hydroxylated m-ZrO$_2$($\bar{1}$11) (2.3 terminal OH, 2.3 bridging OH and 2.3 H$_2$O per nm²), reaction O-H* + ZrCp(NMe2)3 → O-Zr(C5H5)(NMe2)2* + HNMe2 (first ligand exchange), lateral cell area of 1.33 nm² by rev-vdW-DF2//r2SCAN+rVV10 (remark: r2SCAN+rVV10 missed its lab check on barriers; a lower path may exist) -> activation barrier relative to the adsorbed state 0.19 eV, E$_{TS}$ relative to separated reactants -0.70 eV, reverse barrier from the adsorbed products 0.32 eV
monoclinic hafnium oxide (space group P2$_1$/c), ($\mathrm{C_{O}}$–$\mathrm{V_{O}}$) defect complex, first O site 4-coordinate by Hf, mean 2.20 Å, second O site 3-coordinate by Hf, mean 2.08 Å, spin-only moments 0 μB (charge +2) and 1 μB (charge +1), charge +2 in a higher-lying local minimum by r2SCAN + one-dimensional multiphonon theory with HSE06 coupling (remark: one charge is never the lowest (negative U); a lower electronic state was found; the carrier changes its orbital on the way; from an extrapolated curve; near or past the s-wave limit, so it only shows fast capture; such values missed their lab check badly, and real capture can be far faster) -> electron capture cross-section σ$_n$ at 300 K via direct multiphonon emission, defect charge q = +2 before capture 1.7e-13 cm²